Simulation summary

Crystal, Symmetry, Theory, Remark, E_form [eV per atom]
ScIn4CuO8, "F-43m, No. 216", DFT-HSE06, doubtful: it includes the strain energy of another functional's geometry, -1.79
ordered Ge2Se2.5S0.5, "C2/m, No. 12", r2SCAN-L, doubtful: it includes the strain energy of another functional's geometry, -0.12
Zr2FeIr, P4/mmm, DFT (LDA), doubtful: it includes the strain energy of another functional's geometry, -0.52
InZnPSe, "R3m, No. 160", DFT-PBEsol, -, -0.43